With optB88-vdW//rev-vdW-DF2, we obtain for CCHO* dissociation to CCO* + H* at the (111) surface of molybdenum (remark: the same calculation in rev-vdW-DF2 missed its lab check) a barrier height from the adsorbed reactant to the transition state of 0.71 eV. Calculations on scission of surface-bound CH3CH2C(C)(O)CHCC into surface-bound CH3CH2C(C)O and CHCC on Ru(10-15) with r²SCAN+rVV10//rev-vdW-DF2 (remark: the same calculation in rev-vdW-DF2 missed its lab check) yield a barrier height from the adsorbed reactant to the transition state of 0.95 eV. Calculations on Ir–CH2CCH2 bond cleavage in adsorbed Ir(CH2CCH2), giving Ir* + CH2CCH2*, on Ir(211) with r²SCAN+rVV10//rev-vdW-DF2 (remark: the same calculation in rev-vdW-DF2 missed its lab check) yield a barrier height from the adsorbed reactant to the transition state of 0.91 eV. With optB88-vdW//rev-vdW-DF2, we obtain for the reaction HCOOH* → CHOH* + O* on Rh(211) precovered with 1.7 hfac per nm² (1.78 nm² cell, hfac: hexafluoroacetylacetonate) (remark: the same calculation in rev-vdW-DF2 missed its lab check on clean surfaces' barriers; the search may have missed a lower arrangement of the layer) a barrier height from the adsorbed reactant to the transition state of 1.16 eV and an E_a,rev (from separately adsorbed products) of 0.99 eV.